DFT results

## AlS₂Sn (100) surface (I4/mcm), d_slab = 7.8 Å
DFT-LDA results
surface energy: 0.3 J/m²

## Sr2MgIn3Al4 (P-4m2), Cd substituting for Al (site 1 of 3), 1 in 16
r2SCAN meta-GGA results
ΔE_sub: -0.3 eV